DFT results

According to r2SCAN+U, Mn4LaCa3O12 (space group #6) has a states at the Fermi level per eV per atom of its element (Ca 3d) of 0.005, a states at the Fermi level per eV per atom of its element (La 5d) of 0.006, a states at the Fermi level per eV per atom of its element (La 4f) of 0.002, a states at the Fermi level per eV per atom of its element (Mn 3d) of 0.31 and a states at the Fermi level per eV per atom of its element (O 2p) of 0.066.
At the r2SCAN+rVV10 level, TaNbCTe2 (space group P3m1) shows a states at the Fermi level per eV per atom of its element (Ta 5d) of 0.27, a states at the Fermi level per eV per atom of its element (Nb 4d) of 0.32, a states at the Fermi level per eV per atom of its element (C 2p) of 0.024, a states at the Fermi level per eV per atom of its element (Te 5s) of 0.004 and a states at the Fermi level per eV per atom of its element (Te 5p) of 0.12.
According to r2SCAN, PdZr3 (space group #63) has a states at the Fermi level per eV per atom of its element (Zr 4d) of 1.07 and a states at the Fermi level per eV per atom of its element (Pd 4d) of 0.20.
According to r2SCAN, PdRh4Ru2 (space group #166) has a states at the Fermi level per eV per atom of its element (Ru 4d) of 1.05, a states at the Fermi level per eV per atom of its element (Rh 4d) of 0.92 and a states at the Fermi level per eV per atom of its element (Pd 4d) of 0.74.
At the r2SCAN level, Ca3GaN (space group Pm-3m) shows a states at the Fermi level per eV per atom of its element (Ca 3d) of 0.36, a states at the Fermi level per eV per atom of its element (Ga 4s) of 0.017, a states at the Fermi level per eV per atom of its element (Ga 4p) of 1.61 and a states at the Fermi level per eV per atom of its element (N 2p) of 0.18.
At the r2SCAN level, ZnAuPdMn (space group #119) shows a states at the Fermi level per eV per atom of its element (Mn 3d) of 0.24, a states at the Fermi level per eV per atom of its element (Pd 4d) of 0.17, a states at the Fermi level per eV per atom of its element (Au 5d) of 0.067 and a states at the Fermi level per eV per atom of its element (Zn 3d) of 0.004.
At the r2SCAN level, Sn2AuRhLa (space group #129) shows a states at the Fermi level per eV per atom of its element (La 5d) of 0.70, a states at the Fermi level per eV per atom of its element (La 4f) of 0.10, a states at the Fermi level per eV per atom of its element (Rh 4d) of 0.46, a states at the Fermi level per eV per atom of its element (Au 5d) of 0.087, a states at the Fermi level per eV per atom of its element (Sn 5s) of 0.031 and a states at the Fermi level per eV per atom of its element (Sn 5p) of 0.40.
According to r2SCAN, Ni7V6 (space group #166) has a states at the Fermi level per eV per atom of its element (V 3d) of 1.19 and a states at the Fermi level per eV per atom of its element (Ni 3d) of 0.58.
According to r2SCAN, AgPd2Y5 (space group #140) has a states at the Fermi level per eV per atom of its element (Y 4d) of 1.12, a states at the Fermi level per eV per atom of its element (Pd 4d) of 0.13 and a states at the Fermi level per eV per atom of its element (Ag 4d) of 0.060.
According to r2SCAN, InAu6Sb (space group #123) has a states at the Fermi level per eV per atom of its element (Au 5d) of 0.090, a states at the Fermi level per eV per atom of its element (In 5s) of 0.19, a states at the Fermi level per eV per atom of its element (In 5p) of 0.39, a states at the Fermi level per eV per atom of its element (Sb 5s) of 0.10 and a states at the Fermi level per eV per atom of its element (Sb 5p) of 0.54.
According to r2SCAN, Zn16Sc2Ge (space group #160) has a states at the Fermi level per eV per atom of its element (Sc 3d) of 0.83, a states at the Fermi level per eV per atom of its element (Zn 3d) of 0.007, a states at the Fermi level per eV per atom of its element (Ge 4s) of 0.059 and a states at the Fermi level per eV per atom of its element (Ge 4p) of 0.19.
At the r2SCAN level, NbPtB (space group Cmcm) shows a states at the Fermi level per eV per atom of its element (Nb 4d) of 0.64, a states at the Fermi level per eV per atom of its element (Pt 5d) of 0.30 and a states at the Fermi level per eV per atom of its element (B 2p) of 0.077.
At the r2SCAN level, ZnRh3Sr4 (space group #25) shows a states at the Fermi level per eV per atom of its element (Sr 4d) of 0.31, a states at the Fermi level per eV per atom of its element (Rh 4d) of 0.59 and a states at the Fermi level per eV per atom of its element (Zn 3d) of 0.011.
At the r2SCAN level, Ga2Ir3Mg3 (space group #71) shows a states at the Fermi level per eV per atom of its element (Ir 5d) of 0.44, a states at the Fermi level per eV per atom of its element (Ga 4s) of 0.036 and a states at the Fermi level per eV per atom of its element (Ga 4p) of 0.21.
According to r2SCAN, Ir2EuLaB2N2 (space group #99) has a states at the Fermi level per eV per atom of its element (La 5d) of 0.13, a states at the Fermi level per eV per atom of its element (La 4f) of 0.033, a states at the Fermi level per eV per atom of its element (Eu 5d) of 0.13, a states at the Fermi level per eV per atom of its element (Eu 4f) of 3.08, a states at the Fermi level per eV per atom of its element (Ir 5d) of 0.35 and a states at the Fermi level per eV per atom of its element (B 2p) of 0.13.
At the r2SCAN level, Y4GeSeS2 (space group P2/m) shows a states at the Fermi level per eV per atom of its element (Y 4d) of 0.51, a states at the Fermi level per eV per atom of its element (Ge 4s) of 0.003, a states at the Fermi level per eV per atom of its element (Ge 4p) of 0.13, a states at the Fermi level per eV per atom of its element (Se 4p) of 0.072 and a states at the Fermi level per eV per atom of its element (S 3p) of 0.058.